DFT results

Q: What does DFT-PBE give for the (11-20) surface of wurtzite CdTe (P63mc) (7.0 Å film)?
A: The ionisation energy is 5.49 eV.
When CdTe (F-43m) is measured, the ionisation energy is 5.78 eV.

Task: estimate the DFT (LDA) result for a beta-gallium nitride(110) slab (11.3 Å film).
Answer: ionisation energy 6.06 eV
In the lab, GaN (P63mc) shows an ionisation energy of 7.5 eV (p-type; sum of electron affinity and band gap).

Q: What does PBE+D3(BJ) give for a 2D form of monoclinic Hf2TiSnS8 (Cm, no. 8) (2 layers) (remark: doubtful)?
A: The ionisation energy is 6.35 eV.

Task: estimate the DFT-r2SCAN result for an α-lead fluoride(010) slab (9.6 Å film).
Answer: ionisation energy 6.33 eV

Q: What does HSE06@PBE give for a 2D form of trigonal In2SeS (P3m1, no. 156) (2 layers) (remark: doubtful)?
A: The ionisation energy is 6.07 eV.

Task: estimate the DFT-PBEsol result for a rhombohedral Cd5STe4(11-20) slab (R3m, no. 160) (9.0 Å film).
Answer: ionisation energy 5.39 eV

Q: What does DFT-HSE06 give for a tetragonal PbSbO2Br(100) slab (I4mm, no. 107) (3.9 Å film)?
A: The ionisation energy is 6.37 eV.

Task: estimate the DFT-HSE06 result for a 2D form of Si3H (with Cl for the outermost H).
Answer: ionisation energy 6.18 eV